Calculated properties

| Formula | Space group | Method | Remark | Mixing energy relative to CuPSe and AgPSe in the Pnma structure [meV per atom] |
|---|---|---|---|---|
| CuAg3P4Se4 | Pm | r2SCAN-L | doubtful: it includes the strain energy of another functional's geometry | 8.385 |